BeCu$_{2}$GeS$_{4}$ in I$\bar{4}$, no. 82, gap: HSE06, wavelength: 589, thickness: 500 / r2SCAN / theoretical Kane parameter E$_{p}$ for the transition across the lowest direct bandgap 1.16 eV
KTeF$_{5}$ in Pbcm, no. 57 / r²SCAN+rVV10 / theoretical Kane parameter E$_{p}$ for the transition across the lowest direct bandgap 0.07 eV / theoretical optical absorption edge minus bandgap 0.36 eV
MgHgSe2 in Pmn21 / r2SCAN / theoretical Kane parameter E$_{p}$ for the transition across the lowest direct bandgap 2.64 eV
SnZn$_{2}$O$_{4}$ in R$\bar{3}$, no. 148 / r2SCAN / theoretical Kane parameter E$_{p}$ for the transition across the lowest direct bandgap 0.26 eV
MoV$_{3}$O$_{6}$ in R3, no. 146 / r²SCAN+U / theoretical Kane parameter E$_{p}$ for the transition across the lowest direct bandgap 0.00 eV / theoretical optical absorption edge minus bandgap 0.41 eV / Δn(589 nm) 0.178 / refractive index at 589 nm 2.65
β-NaFeO2-type GaLiS$_{2}$, gap: G0W0, wavelength: 589, thickness: 500 / r2SCAN / theoretical Kane parameter E$_{p}$ for the transition across the lowest direct bandgap 3.13 eV
In$_{2}$MgTe$_{4}$ in I$\bar{4}$, no. 82 / r²SCAN+rVV10 / theoretical Kane parameter E$_{p}$ for the transition across the lowest direct bandgap 6.98 eV
BiAlB$_{2}$O$_{6}$ in C2, no. 5, gap: HSE06, wavelength: 589, thickness: 500 / r2SCAN / theoretical Kane parameter E$_{p}$ for the transition across the lowest direct bandgap 1.50 eV
defect chalcopyrite In$_{2}$ZnSe$_{4}$ / r2SCAN / theoretical Kane parameter E$_{p}$ for the transition across the lowest direct bandgap 6.66 eV
BeZn$_{3}$S$_{4}$ in R3m, no. 160 / r2SCAN / theoretical Kane parameter E$_{p}$ for the transition across the lowest direct bandgap 6.94 eV
Cd$_{2}$BaP$_{2}$ in P$\bar{3}$m1, no. 164 / r2SCAN / theoretical Kane parameter E$_{p}$ for the transition across the lowest direct bandgap 5.84 eV
Hf$_{2}$Ba$_{3}$O$_{7}$ in I4/mmm, no. 139, gap: HSE06, wavelength: 589, thickness: 500 / r2SCAN / theoretical Kane parameter E$_{p}$ for the transition across the lowest direct bandgap 0.23 eV
Ba2Si3O8 in P21/c, gap: HSE06, wavelength: 589, thickness: 500 / r2SCAN / theoretical Kane parameter E$_{p}$ for the transition across the lowest direct bandgap 0.39 eV
alpha-Al$_{2}$O$_{3}$ in R$\bar{3}$c, no. 167 / r2SCAN / theoretical Kane parameter E$_{p}$ for the transition across the lowest direct bandgap 4.59 eV
SnBaGe$_{3}$O$_{9}$ in P$\bar{6}$c2, no. 188, gap: HSE06, wavelength: 589, thickness: 500 / r2SCAN / theoretical Kane parameter E$_{p}$ for the transition across the lowest direct bandgap 0.00 eV
HfV2O6 in Pbcn / r²SCAN+U / theoretical Kane parameter E$_{p}$ for the transition across the lowest direct bandgap 0.00 eV / theoretical optical absorption edge minus bandgap 0.27 eV / Δn(589 nm) 0.450 / refractive index at 589 nm 2.49
ZrV2O7 in Pa-3, gap: HSE06, wavelength: 248, thickness: 500 / r²SCAN+U / theoretical Kane parameter E$_{p}$ for the transition across the lowest direct bandgap 0.00 eV
3R-MoS$_{2}$ in R3m, no. 160 / r2SCAN / theoretical Kane parameter E$_{p}$ for the transition across the lowest direct bandgap 2.74 eV
ordered MgTe$_{0.5}$Se$_{0.5}$ in R3m, no. 160 / r²SCAN+rVV10 / theoretical Kane parameter E$_{p}$ for the transition across the lowest direct bandgap 1.70 eV
Ga$_{2}$Te$_{3}$ in Cc, no. 9 / r2SCAN / theoretical Kane parameter E$_{p}$ for the transition across the lowest direct bandgap 0.16 eV
ordered CdTe$_{0.2}$S$_{0.8}$ in I$\bar{4}$, no. 82 / r2SCAN / theoretical Kane parameter E$_{p}$ for the transition across the lowest direct bandgap 6.02 eV
BaSeO4 in Pnma / r2SCAN / theoretical Kane parameter E$_{p}$ for the transition across the lowest direct bandgap 0.10 eV
Ti$_{3}$Zn$_{2}$O$_{8}$ in P6$_{3}$mc, no. 186, gap: HSE06, wavelength: 450, thickness: 500 / r2SCAN / theoretical Kane parameter E$_{p}$ for the transition across the lowest direct bandgap 0.22 eV
Ca3Ru2O9 in P-1 / r2SCAN / theoretical Kane parameter E$_{p}$ for the transition across the lowest direct bandgap 0.01 eV
AsS2 in C2/m / r²SCAN+rVV10 / theoretical Kane parameter E$_{p}$ for the transition across the lowest direct bandgap 1.41 eV / theoretical optical absorption edge minus bandgap 0.31 eV
VY$_{2}$O$_{5}$ in C2/c, no. 15 / r²SCAN+U / theoretical Kane parameter E$_{p}$ for the transition across the lowest direct bandgap 0.00 eV / theoretical optical absorption edge minus bandgap 1.06 eV / Δn(589 nm) 0.115 / refractive index at 589 nm 2.16
pyrochlore Ti$_{2}$Y$_{2}$O$_{7}$, gap: HSE06, wavelength: 589, thickness: 500 / r2SCAN / theoretical Kane parameter E$_{p}$ for the transition across the lowest direct bandgap 1.81 eV
V$_{6}$Mg$_{2}$Cu$_{8}$BaO$_{26}$ in Pm, no. 6 / r²SCAN+U / theoretical Kane parameter E$_{p}$ for the transition across the lowest direct bandgap 0.00 eV / theoretical optical absorption edge minus bandgap 0.42 eV / Δn(589 nm) 0.386 / refractive index at 589 nm 2.47
trirutile ZnSb$_{2}$O$_{6}$ / r2SCAN / theoretical Kane parameter E$_{p}$ for the transition across the lowest direct bandgap 0.00 eV
Nd$_{2}$CN$_{3}$Cl in Cmmm, no. 65, gap: HSE06, wavelength: 589, thickness: 500 / r²SCAN+rVV10 (remark: 4f levels left out) / theoretical Kane parameter E$_{p}$ for the transition across the lowest direct bandgap 1.17 eV
ScVO3 in Ibca / r²SCAN+U / theoretical Kane parameter E$_{p}$ for the transition across the lowest direct bandgap 0.00 eV / theoretical optical absorption edge minus bandgap 0.26 eV / Δn(589 nm) 0.010 / refractive index at 589 nm 2.20
rutile GeO2 in P42/mnm / r2SCAN / theoretical Kane parameter E$_{p}$ for the transition across the lowest direct bandgap 0.00 eV